First-principles data

crystal, system, functional, remark, ΔΦB for electrons (P away from electrode − P toward electrode) [eV]
shorted capacitor of polar (Pca21) Hf0.5Zr0.5O2 (001) on Ti-ended TiN(111) and under Ta(110), "8 cation planes thick, ordered alloy, rock-salt TiN and bcc Ta strained to fit the film, abrupt single-domain model, polarization counted from cubic fluorite, at the bottom electrode", PBEsol on r2SCAN+rVV10 geometries, the same calculation in r2SCAN+rVV10 missed its lab check; includes any change in the interface's bonding, 0.49